Simulation summary

formula	space group	case	theory	remark	binding-energy shift of the Al 2p photoemission peak from its position in the defect-free material [eV]
alpha-Al2O3	R-3c	complex of C replacing O and C replacing O (C_{O}–C_{O}), charge +2, atom: Al with 4 O at 1.73 to 2.16 Å and 2 C at 2.06 to 2.07 Å, 2.1 Å from the defect	PBEsol ΔSCF on r2SCAN geometries	such values missed their lab check, which had only other elements	0.97